Calculated properties

## silanol-terminated SiO₂ (α-cristobalite, (101) face) with 4.9 single ≡Si–OH sites per nm², C atom (in C4H9O2Sb; bonded to H, O and C) of the adsorbed product of the step O-Sb(OEt)2* + H → O-Sb(OEt)(OCHMe)* + H2 (earlier: Sb(OEt)3 binds at O-H and loses OEt as EtOH), at a coverage of 0.61/nm²
PBEsol ΔSCF on r2SCAN+rVV10 geometries results
remark: not checked against measurements; the product may have lower forms; less sure, as electrons probably drifted into a level that the hole pulls down; about the mean of a spin-split line
core-level C 1s binding-energy shift (relative to C bonded to 2 H, O and C in gaseous Sb(OEt)3): -0.57 eV

## hydroxylated monoclinic ZrO2(-111), with 4.5 bridging OH per nm², C atom (in C11H24HfN3; bonded to H, 2 C and Hf; one of 5 alike) of reacted HfCp(NMe2)3 (turned into C11H24HfN3 (with H from the slab, on O)), coverage 0.75 per nm²
PBEsol ΔSCF on r2SCAN+rVV10 geometries results
remark: not checked against measurements; other products may be lower
carbon 1s core-electron binding energy shift (ΔCEBE) relative to C bonded to H, 2 C and Hf in tris(dimethylamino)cyclopentadienyl hafnium vapor: -0.21 eV

## bare m-HfO₂(-111) surface, C atom (in C3H9OSi; bonded to 3 H and Si; C-Si 1.88 Å) of reacted SiMe3(OH) (split into C3H9OSi (on Hf) and H (on O)), at a coverage of 0.76/nm²
r2SCAN ΔSCF on r2SCAN+rVV10 geometries results
remark: not checked against measurements; other products may be lower
core-level C 1s binding-energy shift (relative to C bonded to 3 H and Si in gaseous SiMe3(OH)): -0.84 eV
initial-state part of the C 1s shift (relative to C bonded to 3 H and Si in gaseous SiMe3(OH)): 0.55 eV
final-state (screening) part of the C 1s shift (relative to C bonded to 3 H and Si in gaseous SiMe3(OH)): -1.39 eV

## 4H-silicon carbide, Sc(Si)–N(C), 4H polytype, charge 0, on the C site with 4 Si at 1.88 to 1.90 Å and the Si site with 4 C at 1.88 to 1.89 Å, atom: C with 3 Si at 1.83 Å and 1 Sc at 2.10 Å, 2.1 Å from the defect
PBEsol ΔSCF on r2SCAN geometries results
remark: such values missed their lab check
carbon 1s core-electron binding energy minus its value at the same site in the defect-free lattice: -0.93 eV
C 1s core-level binding energy shift relative to the average over C sites in the perfect crystal: -0.95 eV

## clean β-Si₃N₄(10-10) surface, C atom (bonded to 3 H and N; one of 2 alike) of intact adsorbed HNMe2, at a coverage of 0.76/nm²
PBEsol ΔSCF on r2SCAN+rVV10 geometries results
remark: not checked against measurements; a bond of the surface opens
ΔE_B(C 1s) vs. C bonded to 3 H and N in gas-phase HNMe2: 1.27 eV

## Ru(0001), with a full layer of H in fcc hollows, C atom (in a molecule with no bond to the surface; bonded to 3 H and Si; one of 3 alike) of intact adsorbed SiMe3(NMe2), coverage 0.99 per nm²
PBEsol ΔSCF on r2SCAN+rVV10 geometries results
remark: not checked against measurements; the hole is probably overscreened in this small cell
core-level C 1s binding-energy shift (relative to C bonded to 3 H and Si in gaseous SiMe3(NMe2), after adding the adsorbate-free surface's work function): -0.91 eV

## nitrided SiO₂/4H-SiC (polar faces), C atom (bonded to 1 H at 1.09 Å and 3 Si at 1.87 to 1.88 Å; bonded to the added H; 3.4 Å into the 4H-SiC from the interface at the C face (000-1) of 4H-SiC) at interstitial H (charge +1; 2.3 Å into the 4H-SiC from the interface at the C face (000-1) of 4H-SiC) in a stack
PBEsol ΔSCF on HSE06 geometries results
remark: atoms' shifts narrowly missed their lab check; one small model of the interface
C 1s core-level shift relative to the mean binding energy inside defect-free 4H-SiC: 0.58 eV
initial-state C 1s CLS vs. the mean line of the defect-free 4H-SiC interior: 0.41 eV
C 1s final-state shift with respect to the mean line in the interior of pristine 4H-SiC: 0.17 eV

## surface-hydroxylated (0001) α-Al₂O₃ (areal density of bridging OH = 15.3 nm⁻²), C atom (in C4H13AlNO; bonded to 2 H, N and C) of the adsorbed product of the step O-AlH2(NEtMe2)* + H2O → O-AlH(OH)(NEtMe2)* + H2 (earlier: AlH3(NEtMe2) binds at O-H and loses H as H2), at a coverage of 0.73/nm²
r2SCAN ΔSCF on r2SCAN+rVV10 geometries results
remark: not checked against measurements; the product may have lower forms
core-level C 1s binding-energy shift (relative to C bonded to 2 H, N and C in gaseous AlH3(NEtMe2)): -2.02 eV
initial-state part of the C 1s shift (relative to C bonded to 2 H, N and C in gaseous AlH3(NEtMe2)): -1.14 eV
final-state (screening) part of the C 1s shift (relative to C bonded to 2 H, N and C in gaseous AlH3(NEtMe2)): -0.88 eV

## dimerized Si(100) (2×1) with a monolayer of H, one on each dimer atom, C atom (in C5H7CuO2; bonded to O and 2 C; one of 2 alike) of the adsorbed product of the step Si-H* + Cu(acac)2 → Si-Cu(acac)* + Hacac, at a coverage of 0.85/nm²
HSE06 ΔSCF on r2SCAN+rVV10 geometries results
remark: not checked against measurements; the product may have lower forms; less sure, as electrons probably drifted into a level that the hole pulls down
ΔE_B(C 1s) relative to C bound to 4 H in CH₄(g): 0.42 eV

## p(2×1)-O/Mo(110) (0.5 ML, threefold hollow), C atom (in C12H30HfN3; bonded to 2 H, N and C; one of 6 alike) of reacted Hf(NEt2)4 (split into C12H30HfN3 (on O) and C4H10N (on Mo)), at a coverage of 0.55/nm²
PBEsol ΔSCF on r2SCAN+rVV10 geometries results
remark: not checked against measurements; other products may be lower
core-level C 1s binding-energy shift (relative to C bonded to 2 H, N and C in gaseous Hf(NEt2)4, a mean over 8 such atoms, after adding the adsorbate-free surface's work function): -0.04 eV

## hydroxylated anatase TiO₂(001) slab with 4.7 terminally bound OH per nm² of surface, C atom (in C8H25N4Ti; bonded to 3 H and N; one of 8 alike) of reacted Ti(NMe2)4 (turned into C8H25N4Ti (with H from the slab, on O)), at a coverage of 0.78/nm²
HSE06 ΔSCF on r2SCAN+rVV10 geometries results
remark: not checked against measurements; the real surface's full reconstruction is left out; other products may be lower
C 1s binding energy shift with respect to C bonded to 3 H and N in gaseous tetrakis(dimethylamido)titanium, average of 8 such atoms: 0.46 eV